V2O5 (space group Cc) / r²SCAN+U / net magnetization 0.00 μB/atom
HfCoCuAl4 (space group P4/mmm, #123), ISPIN = 1 / r2SCAN / shear modulus of elasticity 88 GPa / Young's modulus 215 GPa